Formula & Space group & System & Method & Remark & Result \\
\hline
Ta2C & P-3m1 & Ga migration by the vacancy mechanism, on Ta's site, paired with a vacancy of Ta & PBEsol on r2SCAN geometries & not checked against measurements; activation energies built on it missed their lab check & migration energy in the (001) plane 3.61 eV; upper bound on the migration barrier for three-dimensional diffusion 5.38 eV; energy of the highest solute–vacancy exchange transition state above the lowest-energy solute–vacancy pair 3.61 eV \\
hcp Co & P63/mmc & W migration by the vacancy mechanism, path: the lowest for long-range travel, on Co's site, paired with a vacancy of Co & RPBE & - & diffusion barrier 0.81 eV \\
molybdenum disilicide (MoSi₂) & I4/mmm, tetragonal & molybdenum interstitial (Moᵢ) & PBEsol & the same calculation in r2SCAN missed its lab check on diffusion in compounds; its lowest form is Mo on Si's site plus Si interstitial; a lower path may exist & migration barrier in the basal plane 1.09 eV; saddle-point energy relative to the unreconstructed defect, in the basal plane 0.02 eV; E_m along c 2.37 eV; activated-state energy for defect transport in the c direction, measured from the unreconstructed structure 1.30 eV \\
titanium silicon carbide (Ti₃SiC₂) & P6₃/mmc, hexagonal & chromium diffusion via vacancies, on the Si sublattice, in a pair with one Si vacancy & RPBE on r2SCAN geometries & not checked against measurements; activation energies built on it missed their lab check & migration energy in the (001) plane 0.75 eV; energy of the highest solute–vacancy exchange transition state above the lowest-energy solute–vacancy pair 0.70 eV \\
diffusion of the pair of substitutional Mg and a vacancy on Si sites along the (112)[1-10] symmetric tilt grain boundary in C11b WSi2 & - & - & PBEsol & not checked against measurements & migration barrier along [11̄0] 2.37 eV; migration barrier along [111̄] 3.48 eV; lowest-direction migration energy relative to bulk 1.55 eV; migration barrier in the easiest direction minus the bulk's, plus the segregation energy -0.66 eV \\
iridium monosilicide (IrSi) & Pnma, orthorhombic & silver diffusion via vacancies, substitutional on the Si site, paired with a Si vacancy, b < a < c setting & RPBE on r2SCAN geometries & not checked against measurements; activation energies built on it missed their lab check & migration energy along [010] 1.06 eV; upper bound on the migration barrier for three-dimensional diffusion 1.94 eV; energy of the highest solute–vacancy exchange transition state above the lowest-energy solute–vacancy pair 0.24 eV \\
nickel disilicide (NiSi₂) & Fm3̄m, cubic & iron hopping between interstitial positions & optB86b-vdW on r2SCAN geometries & not checked against measurements & E_m (3D) 3.43 eV; dissolution energy of Fe at the rate-limiting saddle point (reference: bulk iron) 3.53 eV; energy of the true interstitial relative to the lowest-energy configuration, in which it occupies a host site 0.29 eV; E_m for the direct interstitial mechanism, solute never residing on a host site 3.60 eV \\
TaSi2 & P6222 & Sn migration by the vacancy mechanism, on Si's site, paired with a vacancy of Si & r2SCAN & not checked against measurements; activation energies built on it missed their lab check & migration energy along [11̄0] 1.06 eV; upper bound on the migration barrier for three-dimensional diffusion 1.14 eV; energy of the highest solute–vacancy exchange transition state above the lowest-energy solute–vacancy pair 0.75 eV \\
palladium silicide (Pd₂Si) & P6̄2m, hexagonal & yttrium diffusion via vacancies, on the Pd sublattice, in a pair with one Pd vacancy & RPBE on r2SCAN geometries & not checked against measurements; activation energies built on it missed their lab check & migration energy in the (001) plane 0.97 eV; upper bound on the migration barrier for three-dimensional diffusion 2.02 eV; energy of the highest solute–vacancy exchange transition state above the lowest-energy solute–vacancy pair 0.56 eV \\
α-beryllium oxide & - & diffusion of oxygen-site sulfur via oxygen vacancies, path: the lowest for long-range travel within one plane, charge +2 & r2SCAN & not checked against measurements & diffusion barrier 2.56 eV \\
molybdenum monocarbide (MoC) & P6̄m2, hexagonal & indium diffusion via vacancies, on the Mo sublattice, in a pair with one Mo vacancy & r2SCAN & not checked against measurements; activation energies built on it missed their lab check & migration energy in the (001) plane 3.52 eV; upper bound on the migration barrier for three-dimensional diffusion 3.69 eV; energy of the highest solute–vacancy exchange transition state above the lowest-energy solute–vacancy pair 1.70 eV \\
TaN & P-6m2 & Pd migration by the interstitial mechanism & r2SCAN & not checked against measurements & migration energy in the (001) plane 2.36 eV; upper bound on the migration barrier for three-dimensional diffusion 3.66 eV; dissolution energy of Pd at the rate-limiting saddle point (reference: bulk palladium) 14.50 eV; energy of the true interstitial relative to the lowest-energy configuration, in which it occupies a host site 0.25 eV; E_m for the direct interstitial mechanism, solute never residing on a host site 2.98 eV \\
V2AlC & P63/mmc & Cd migration by the vacancy mechanism, on Al's site, paired with a vacancy of Al & RPBE on r2SCAN geometries & not checked against measurements; activation energies built on it missed their lab check & migration energy in the (001) plane 0.74 eV; energy of the highest solute–vacancy exchange transition state above the lowest-energy solute–vacancy pair 0.58 eV \\
zirconium carbide (ZrC) & Fm3̄m, cubic & cadmium diffusion via vacancies, on the C sublattice, in a pair with one C vacancy & RPBE on r2SCAN geometries & not checked against measurements; activation energies built on it missed their lab check & E_m (3D) 3.14 eV; energy of the highest solute–vacancy exchange transition state above the lowest-energy solute–vacancy pair 2.02 eV \\
diffusion of the interstitial N along the coincidence interface of tetragonal WSi2(110) with N-terminated TiN(111) & - & matched at 4:9 surface cells, rotated by 0.2°, TiN strained by 1.2% and 0.4% & PBEsol & the same calculation in r2SCAN missed its lab check; an idealized interface; some host atoms leave their sites in the lowest form & migration barrier along [1̄11] 1.69 eV; migration energy in the plane, orthogonal to [1̄11] 1.96 eV; lowest-direction migration energy relative to bulk 0.84 eV; migration barrier in the easiest direction minus the bulk's, plus the segregation energy -2.50 eV \\
diffusion of the pair of substitutional P and a vacancy on Ru sites along the Σ7 (321)[-111] symmetric tilt grain boundary in CsCl-type RuAl & - & - & RPBE & not checked against measurements; the defect's lowest form includes an antisite, and might come apart; a path might leave an antisite behind & migration barrier along [1̄11] 2.67 eV; migration barrier along [14̄5] 2.67 eV; lowest-direction migration energy relative to bulk 0.42 eV; migration barrier in the easiest direction minus the bulk's, plus the segregation energy -2.10 eV \\
dimolybdenum carbide (Mo₂C) & Pbcn, orthorhombic & vanadium diffusion via vacancies, substituting for Mo, with an Mo vacancy partner, cell setting a < c < b & r2SCAN & not checked against measurements; a structure wasn't relaxed in its final electronic state; activation energies built on it missed their lab check & migration energy along [001] 2.51 eV; upper bound on E_m for in-plane migration in (010) 2.54 eV; upper bound on the migration barrier for three-dimensional diffusion 2.60 eV; energy of the highest solute–vacancy exchange transition state above the lowest-energy solute–vacancy pair 2.26 eV \\
diffusion of the interstitial N along the coincidence interface of Al3Sc(111) with Ti-terminated TiN(111) & - & coincidence-site match of 1:4 surface cells, θ = 0°, TiN strain -3.4%, -3.4% & PBEsol & the same calculation in r2SCAN missed its lab check; an idealized interface & migration barrier along [101̄] 1.76 eV; migration barrier along [1̄21̄] 1.76 eV; lowest-direction migration energy relative to bulk 0.66 eV; migration barrier in the easiest direction minus the bulk's, plus the segregation energy -0.38 eV \\
3C-SiC & F-43m & P migration by the vacancy mechanism, path: the lowest for long-range travel, on Si's site, paired with a vacancy of Si, charge 0 & PBEsol & not checked against measurements & diffusion barrier 5.15 eV \\
tungsten mononitride (WN) & Pm3̄m, cubic & yttrium hopping between interstitial positions & RPBE on r2SCAN geometries & not checked against measurements & E_m (3D) 6.17 eV; dissolution energy of Y at the rate-limiting saddle point (reference: bulk yttrium) 6.86 eV \\
scandium trialuminide (Al₃Sc) & Pm3̄m, cubic & hafnium diffusion via vacancies, starting from Hf_Al + V_Al, lowest-energy pair with Hf moved to the Sc site & r2SCAN & not checked against measurements; an upper bound; activation energies built on it missed their lab check & E_m (3D) 1.45 eV; energy of the highest solute–vacancy exchange transition state above the lowest-energy solute–vacancy pair 0.87 eV \\
hafnium oxide (HfO₂) & Pca2₁, orthorhombic & diffusion of oxygen-site sulfur via oxygen vacancies, path: the lowest for long-range travel along one line, charge 0 & HSE06 & not checked against measurements & diffusion barrier 2.90 eV \\
hafnium nitride (HfN) & Fm3̄m, cubic & chromium diffusion via vacancies, on the Hf sublattice, in a pair with one Hf vacancy & PBEsol on r2SCAN geometries & not checked against measurements; activation energies built on it missed their lab check & E_m (3D) 3.54 eV; energy of the highest solute–vacancy exchange transition state above the lowest-energy solute–vacancy pair 2.09 eV \\
divanadium nitride (V₂N) & P3̄1m, trigonal & antimony diffusion via vacancies, substituting for V, as a complex with a vacant V site & optB86b-vdW on r2SCAN geometries & not checked against measurements; activation energies built on it missed their lab check & migration energy along [001] 4.19 eV; upper bound on the migration barrier for three-dimensional diffusion 4.29 eV; energy of the highest solute–vacancy exchange transition state above the lowest-energy solute–vacancy pair 4.19 eV \\
diffusion of the pair of substitutional S and a vacancy on Si sites along the coincidence interface of tetragonal WSi2(110) with Si-terminated 3C-SiC(111) & - & coincidence-site match of 4:9 surface cells, θ = 0.2°, SiC strain -1.7%, -2.5% & r2SCAN & this method missed its lab check; an idealized interface & migration barrier along [1̄11] 2.23 eV; migration energy in the plane, orthogonal to [1̄11] 2.23 eV; lowest-direction migration energy relative to bulk 0.95 eV; migration barrier in the easiest direction minus the bulk's, plus the segregation energy -0.62 eV \\
trinickel silicide (Ni₃Si) & Pm3̄m, cubic & rhodium hopping between interstitial positions & r2SCAN & not checked against measurements & migration energy in the (010) plane 1.35 eV; E_m (3D) 1.48 eV; dissolution energy of Rh at the rate-limiting saddle point (reference: bulk rhodium) 5.10 eV \\
titanium monosilicide (TiSi) & Pnma, orthorhombic & titanium vacancy (V_{Ti}) diffusion, self-diffusion, lattice parameters b < c < a & r2SCAN & not checked against measurements; activation energies built on it missed their lab check & E_m (3D) 3.54 eV \\
Nb2N & P-31m & Ge migration by the vacancy mechanism, on Nb's site, paired with a vacancy of Nb & optB86b-vdW on r2SCAN geometries & not checked against measurements; activation energies built on it missed their lab check & migration energy in the (001) plane 3.22 eV; upper bound on the migration barrier for three-dimensional diffusion 3.22 eV; energy of the highest solute–vacancy exchange transition state above the lowest-energy solute–vacancy pair 0.76 eV \\
zircon-type ZrSiO₄ & - & boron hopping between interstitial positions, path: the lowest for long-range travel, charge -1 & DD-r2SCAN & not checked against measurements & diffusion barrier 1.29 eV \\
zirconium diboride (ZrB₂) & P6/mmm, hexagonal & tantalum diffusion via vacancies, on the Zr sublattice, in a pair with one Zr vacancy & r2SCAN & not checked against measurements; activation energies built on it missed their lab check & migration energy in the (001) plane 6.94 eV; upper bound on the migration barrier for three-dimensional diffusion 8.38 eV; energy of the highest solute–vacancy exchange transition state above the lowest-energy solute–vacancy pair 6.94 eV \\
zinc-blende ZnS & F-43m & Sn migration by the vacancy mechanism, path: the lowest for long-range travel, on Zn's site, paired with a vacancy of Zn, charge 0 & r2SCAN & not checked against measurements & diffusion barrier 1.34 eV \\
Ta₅N₆ & P6₃/mcm, hexagonal & scandium hopping between interstitial positions & RPBE on r2SCAN geometries & not checked against measurements; a lower path may be missing; may be a little too low, as the path may rely on the cell's periodic images & migration energy in the (001) plane 4.22 eV; upper bound on the migration barrier for three-dimensional diffusion 6.42 eV; dissolution energy of Sc at the rate-limiting saddle point (reference: bulk scandium) 3.31 eV \\